Calculated properties

| formula | space group | case | theory | remark | result |
|---|---|---|---|---|---|
| cubic ordered LaIn0.5Ga0.5 | No. 225 | (110) surface plane, 16.2 Å film | rev-vdW-DF2 | doubtful: it includes the strain energy of another functional's geometry | surface energy 1.0 J/m2 |
| monoclinic ZrNbNiP | No. 11 | (010) surface plane, 8.9 Å film | TM | - | density of states within about 0.2 eV of the Fermi level 0.980 states/eV per atom |